| Crystal | Case | Functional | Remark | Result |
|---|---|---|---|---|
| a free-standing (10-10) film of 3 cation layers cut from wurtzite (P63mc) GaN | bare | r2SCAN+rVV10 | not checked against measurements | average surface M–N_3c bond length 1.86 Å; ⟨q_Bader⟩ of surface N_3c -1.54 e; average surface M–N_4c bond length 1.94 Å; ⟨q_Bader⟩ of surface N_4c -1.59 e |
| a free-standing (0001) film of 4 cation layers cut from wurtzite (P63mc) AlN | 2×2 cell, with 1 × (N³⁻ added on the positive face and N³⁻ taken off on the negative face) per 33 Å² cell | r2SCAN+rVV10 | not checked against measurements | mean bond length of nitrogen with 3 cation neighbours on the positively polarised face 1.91 Å; mean Bader charge of 3-coordinate nitrogen at the positively polarised face -2.11 e; mean bond length of nitrogen with 4 cation neighbours on the positively polarised face 1.91 Å; mean Bader charge of 4-coordinate nitrogen at the positively polarised face -2.40 e |